transition-state theory on rev-vdW-DF2//r2SCAN+rVV10 predicts that the reaction [C5H7O2]* + RuCpEt(CO)2 → [C5H7O2]Ru(C5H5)Et(CO)* + CO (RuCpEt(CO)2 = dicarbonyl(cyclopentadienyl)(ethyl)ruthenium) at a full inhibitor layer of acetylacetone (enol) (bound by Hacac + NH2* → C5H7O2* + NH3; 3.4 per nm²), less one molecule per cell, on amorphous Si3N4 with 4.3 NH2 and 4.3 NH per nm² (1.16 nm² cell, gas at 10 Pa) (remark: not checked against measurements; an unconfirmed saddle; its edge-sharing tetrahedra may be unusually reactive; one patch of a glass that a learned potential made; the slab has a lower form; with estimated vibrations) has a log k (base 10, k in s⁻¹) for the surface reaction from the adsorbed state at 250 °C of -11.1.
transition-state theory on HSE06-D3(BJ)//r2SCAN+rVV10 gives the reaction O-[C3H9Si]* + MoO2Cl2 → O-MoOCl2(O[C3H9Si])* at a full inhibitor layer of (dimethylamino)trimethylsilane (bound by SiMe3(NMe2) + H* → SiC3H9* + C2H7N; 2.5 per nm²), less one molecule per cell, on alpha-cristobalite SiO₂(101) with 4.9 surface hydroxyls per nm² present as single silanols (1.63 nm² cell, gas at 10 Pa) (remark: not checked against measurements; with estimated vibrations) a log k (base 10, k in s⁻¹) for the surface reaction from the adsorbed state at 400 °C of -4.3.